According to HSE12s, a (001) surface slab of YSc2Te4 (yttrium scandium telluride) (about 13 Å thick (on the ordered crystal's own axes), with Se for the outermost Te) has a density of states within about 0.2 eV of the Fermi level of 0.479 states/eV per atom.